revPBE predicts that Cu substituting for Mg in α-MgSO₄ (Cu doping level: 25%) has a M_tot per cell of 1 μB and a maximum local spin moment of 0.651 μB.